Computed values

## monoclinic Ta10VMo (C2/m)
r²SCAN results
mean distance between the molybdenum site and the 8 closest atoms: 2.785 Å